When ZrRu3Ga2 [P-3m1] is calculated with DFT (r2SCAN), the absorption cross section per unit volume of a small sphere in water from 400 to 700 nm is 9.7 μm²/μm³ and the absorption cross section per unit volume of a small sphere in water from 700 to 1350 nm is 6.2 μm²/μm³.